Simulation summary

## CaZn₂GaSi (calcium zinc gallium silicide), (100)-oriented film, ~8 Å thick, indexed on the ordered crystal's axes, outermost Ca replaced by La
r2SCAN meta-GGA results
work function: 3.57 eV

## Hf-Pd-Au compound HfPd₄Au₄ (I4/mmm), (001) surface plane, 7.8 Å thick film
BEEF-vdW results
work function: 4.83 eV

## Ba-Ag-Zn compound BaAg₄Zn₄ (I4/m), (001) surface plane, 9.1 Å thick film
HSE06 hybrid DFT results
work function: 4.15 eV

## Co-Pd-Ni compound Co₄PdNi (Amm2), (110) surface plane, 6.4 Å thick film
HSE06 hybrid DFT results
work function: 4.25 eV

## Co-Ni-Cu compound CoNi₃Cu₂ (P4mm), (110) surface plane, 3.5 Å thick film
LDA+SOC results
work function: 5.19 eV

## YMnGe (yttrium manganese germanide) (P4/nmm), (100) surface plane, 11.8 Å thick film
HSE06 hybrid DFT results
remark: doubtful
work function: 3.64 eV

## Hf2Ti2Se5Te3 (Pm), sheet, 3 layers
optPBE-vdW results
work function: 5.20 eV

## Au-Sn compound Au₂Sn (I4/mmm), (101) surface plane, 6.8 Å thick film
GGA-PBEsol results
remark: doubtful
work function: 4.44 eV

## Sc-Ru-Zn-Ga compound Sc₄Ru₂ZnGa (R3̄m), (112̄0) surface plane, 11.4 Å thick film
rev-vdW-DF2 results
work function: 3.97 eV

## CoPd3 (R-3m), (11-20) surface, 5.4 Å film
GGA-PBEsol results
work function: 4.89 eV

## SrMg2Zn2In2 (R-3m), (11-20) surface, 9.2 Å film
GAM results
work function: 3.60 eV

## YPt₂Si (yttrium platinum silicide) (Pnma), (100) surface plane, 3.6 Å thick film
r2SCAN meta-GGA results
work function: 4.11 eV